YFe$_2$Al$_2$C (space group #123) / r²SCAN + spin-orbit coupling / MCA constant: 0.38 MJ/m³ / MAE: 0.10 meV per magnetic atom
HfZrO4 (space group P-4m2), Gd on Zr's site, in the growth that favours it most / r²SCAN with HSE06 band edges (remark: further charges may be stable) / formation energy for E$_F$ in the middle of the band gap: -0.27 eV
Sr$_6$ZrO$_8$ (space group #225), vanadium substituting for Zr / r²SCAN with HSE06 band edges / emission linewidth at 300 K for hole capture by the 0 charge state: 0.64 eV
YAlO$_3$ perovskite, N$_\text{O}$ center, Wyckoff position 8d at (0.21, 0.54, 0.71), chemical potential limit that minimizes the defect formation energy / r²SCAN with HSE06 band edges (remark: further charges may be stable) / formation energy for E$_F$ in the middle of the band gap: 1.29 eV
SrIr$_2$Al$_5$ (space group #71) / DFT-r2SCAN / modulus of the iridium nuclear quadrupole coupling e²Qq/h: 79.4 MHz / highest Ir NQR frequency: 42.5 MHz
Ba$_2$MgCu$_2$ (space group #166) / r²SCAN+rVV10 / mean atomic volume: 33.7 A^3/atom
Sr$_2$AuSn (space group #123) / DFT-r2SCAN / modulus of the gold nuclear quadrupole coupling e²Qq/h: 35.5 MHz / highest Au NQR frequency: 17.7 MHz
Hf$_6$IrSn (space group #148) / DFT-r2SCAN / principal component of the electric field gradient at the hafnium site: -16.3 ×10²¹ V/m² / η$_Q$(Hf): 0.65 / modulus of the hafnium nuclear quadrupole coupling e²Qq/h: 1327 MHz / highest Hf NQR frequency: 272 MHz / principal component of the electric field gradient at the iridium site: -11.7 ×10²¹ V/m² / η$_Q$(Ir): 0.00
CuGa$_3$P$_2$Se$_2$ (space group #115), neutral V$_\text{Ga}$ center, Wyckoff 2f, x = 0.5, y = 0.5, z = 0.26, gallium-rich growth conditions / DFT-r2SCAN (remark: ends as Cu on Ga's site beside a vacancy of Cu) / formation enthalpy: 1.24 eV
film of tetragonal MgSiAs$_2$(001) on tetragonal ZnSnP$_2$(100), lattice match 3 / r²SCAN+rVV10 with HSE06 band edges (remark: not checked against measurements) / VBO (MgSiAs$_2$ − ZnSnP$_2$): 0.01 eV / CBO (MgSiAs$_2$ − ZnSnP$_2$): 0.05 eV
RbNaPdAs (space group #11) / r²SCAN+rVV10 / E above hull: 71 meV per atom / E$_{coh}$: 2.80 eV per atom / electronic DOS g(E$_F$): 0.44 per eV per atom / band value of the electronic specific heat coefficient: 4.16 mJ/(mol K²) / mass density: 4.62 g cm⁻³
rhombohedral GeTe(11$\bar{2}$0) covered by orthorhombic LaRh(111) / r²SCAN+rVV10 with HSE06 band edges (remark: this method failed a lab check: a barrier's change between two metals on one substrate) / p-type Schottky barrier height: -0.09 eV
NbV$_3$Ru$_4$ (space group #123) / r²SCAN + spin-orbit coupling / MCA constant: -0.018 MJ/m³ / MAE: -0.013 meV per magnetic atom
Rh2O3(II)-type Ga$_2$O$_3$, mobile holes (h⁺) / HSE06 + spin-orbit coupling / S (600 K, doping 1e+18 cm⁻³): 881 μV/K / S (600 K, doping 1e+19 cm⁻³): 683 μV/K / S (600 K, doping 1e+20 cm⁻³): 484 μV/K / S (600 K, doping 1e+21 cm⁻³): 288 μV/K
Na$_4$CeNp$_3$S$_8$ (space group #166) / DFT-r2SCAN / theoretical band gap with SOC: 0.43 eV
TlRaIO6 (space group P312) / DFT-r2SCAN / rms atomic displacement of thallium per Cartesian direction at 298 K: 0.100 Å / rms atomic displacement of radium per Cartesian direction at 298 K: 0.104 Å / rms atomic displacement of iodine per Cartesian direction at 298 K: 0.087 Å / rms atomic displacement of oxygen per Cartesian direction at 298 K: 0.125 Å